First-principles data

## coesite (silica), biaxially strained by +1% in the (100) plane
GW (G₀W₀@r2SCAN) results
calculated band gap: 8.91 eV
observed: unstrained SiO2 (α-quartz, P3121): band gap 8.9 eV